Computed values

crystal  symmetry  system  theory  surface energy [J/m²]
ZrTiO4  I41/a  (112) surface  r2SCAN+rVV10  1.5
β-YDS (132)  -  -  r2SCAN meta-GGA  1.2